Simulation summary

r²SCAN gives Sr3OsN3 (P6_3/m) a θCW of -132 K.
r²SCAN predicts that 6H-perovskite Ba3InRu2O9 has a θCW of 479 K.
r2SCAN+U gives MnInAlF6 (P312) a θCW of 0.21 K.
r²SCAN predicts that BaRuVO6 (P312) has a θCW of -133 K.
r²SCAN predicts that Rb2ReF7 (C2/c) has a θCW of -0.97 K.
r2SCAN+rVV10 gives C26H24Cl2CoN4O8 (P-1) a θCW of -0.087 K.
r2SCAN+U gives MnZrNbO6 (P4_2nm) a θCW of -30 K.
r2SCAN+U predicts that InVMo2O8 (P-3m1) has a θCW of -9.9 K.